First-principles data

Formula & System & Method & Remark & lg(k/s⁻¹) for the reaction starting from the adsorbed state, 250 °C \\
\hline
a-SiO$_{2}$ with an OH site density of 4.1 sites/nm² & reaction O-H* + RuCpEt(CO)2 → O-Ru(C5H5)(CO)2* + C2H6 (RuCpEt(CO)2 = dicarbonyl(cyclopentadienyl)(ethyl)ruthenium) at a full inhibitor layer of (dimethylamino)trimethylsilane (bound by SiMe3(NMe2) + H* → SiC3H9* + C2H7N; 2.8 per nm²), supercell area 1.45 nm², p$_{gas}$ = 10 Pa & transition-state theory on optB88-vdW//r2SCAN+rVV10 & not checked against measurements; from a constrained structure, not a true saddle; one patch of a glass that a learned potential made; the slab has a lower form; with estimated vibrations & -23.4 \\